Computed values

Crystal & Space group & System & Method & Remark & Result \\
\hline
ordered Hf$_{0.5}$Zr$_{0.5}$O$_{2}$ & Pc, no. 7 & W-on-Hf substitution, an ordered alloy & PBE0 & some electrons of W_Hf(-3) may be the host's own; some electrons of W_Hf(-4) may be the host's own & (-3/-4) charge transition level above the VBM 5.76 eV \\
KLi$_{4}$NbO$_{5}$ & P-1, no. 2 & Ti-on-Nb substitution & hybrid DFT (HSE06) & - & (0/-1) charge transition level above the VBM 1.29 eV; (0/-1) charge transition level below the CBM 4.31 eV \\
MgGa$_{4}$O$_{7}$ & C2/c, no. 15 & Mg interstitial & r2SCAN with HSE06 band edges & further charges may be stable & (+2/+1) charge transition level above the VBM 4.36 eV; (+2/+1) charge transition level below the CBM 0.15 eV; (+1/0) charge transition level above the VBM 4.47 eV; (+1/0) charge transition level below the CBM 0.04 eV \\
SrCuSb & P6$_{3}$/mmc, no. 194 & Cu monovacancy & hybrid DFT (HSE06) & - & (0/-1) charge transition level above the VBM 0.00 eV; (0/-1) charge transition level below the CBM 0.40 eV \\
Hf3ZrO8 & P1 & Zr on Hf's site, site 1a at 0 0 0 & hybrid DFT (HSE06) & - & (0/-1) charge transition level above the VBM 5.69 eV; (0/-1) charge transition level below the CBM 0.09 eV \\
monoclinic ZrO$_{2}$ & - & Ca-Cl pair (Ca$_{Zr}$–Cl$_{O}$) & hybrid DFT (HSE06) & the host may rearrange around Ca_Zr–Cl_O(+1) & (+1/-1) charge transition level above the VBM 1.22 eV; (+1/-1) charge transition level below the CBM 3.99 eV \\
Mg$_{2}$GeO$_{4}$ & Fd-3m, no. 227 & Al-on-Ge substitution & hybrid DFT (HSE06) & further charges may be stable & (0/-1) charge transition level above the VBM 1.02 eV; (0/-1) charge transition level below the CBM 4.20 eV \\
Mg$_{2}$NbN$_{3}$ & C2/c, no. 15 & C-on-N substitution, site 8f at 0.16 0.43 0.07 & hybrid DFT (HSE06) & - & (+1/0) charge transition level above the VBM 0.20 eV; (+1/0) charge transition level below the CBM 2.11 eV; (0/-1) charge transition level above the VBM 0.45 eV; (0/-1) charge transition level below the CBM 1.85 eV \\
alpha-SnS & Pnma, no. 62 & H interstitial defect & r2SCAN+rVV10 with HSE06 band edges & - & (+1/-1) charge transition level above the VBM 0.91 eV; (+1/-1) charge transition level below the CBM 0.26 eV \\
Bi$_{2}$Ti$_{2}$O$_{7}$ & C2/m, no. 12 & O monovacancy, site 8j at 0.23 0.33 0.74 & hybrid DFT (HSE06) & - & (+2/0) charge transition level above the VBM 3.06 eV; (+2/0) charge transition level below the CBM 0.80 eV; (0/-1) charge transition level above the VBM 3.36 eV; (0/-1) charge transition level below the CBM 0.50 eV; (-1/-2) charge transition level above the VBM 3.70 eV; (-1/-2) charge transition level below the CBM 0.15 eV \\
HfSiO$_{4}$ & I4$_{1}$/amd, no. 141 & F-P pair (F$_{O}$–P$_{Si}$) & DFT (r2SCAN) & some electrons of F_O–P_Si(-6) may be the host's own; F_O–P_Si(-6) may not be converged; the host may rearrange around F_O–P_Si(-6) & (-4/-6) charge transition level above the VBM 5.99 eV \\
Al$_{2}$Si$_{2}$O$_{7}$ & C2/c, no. 15 & Si monovacancy & r2SCAN with HSE06 band edges & further charges may be stable & (-2/-3) charge transition level above the VBM 3.89 eV; (-2/-3) charge transition level below the CBM 3.30 eV; (-3/-4) charge transition level above the VBM 5.03 eV; (-3/-4) charge transition level below the CBM 2.15 eV \\
AgCu$_{2}$PS$_{4}$ & Pmn2$_{1}$, no. 31 & S interstitial & DD-RSH-CAM & - & (+1/0) charge transition level above the VBM 0.70 eV; (+1/0) charge transition level below the CBM 2.16 eV; (0/-2) charge transition level above the VBM 2.43 eV; (0/-2) charge transition level below the CBM 0.43 eV \\
Ba$_{6}$SrZr(BO$_{3}$)$_{6}$ & R-3, no. 148 & Be-on-B substitution & r2SCAN with HSE06 band edges & - & (+1/0) charge transition level above the VBM 1.14 eV; (+1/0) charge transition level below the CBM 4.73 eV; (0/-1) charge transition level above the VBM 1.36 eV; (0/-1) charge transition level below the CBM 4.52 eV \\
MgNb2O6 & Pbcn & O vacancy, site 8d at 0.08 0.12 0.59 & DD-RSH-CAM & further charges may be stable & (-1/-2) charge transition level above the VBM 5.49 eV; (-1/-2) charge transition level below the CBM 1.04 eV \\
Cs$_{2}$Ba$_{3}$Cu$_{2}$Sb$_{2}$S$_{10}$ & C2/m, no. 12 & As-on-S substitution, site 8j at 0.06 0.14 0.74 & DD-RSH-CAM & - & (+1/0) charge transition level above the VBM 0.97 eV; (+1/0) charge transition level below the CBM 2.12 eV; (0/-1) charge transition level above the VBM 1.72 eV; (0/-1) charge transition level below the CBM 1.37 eV \\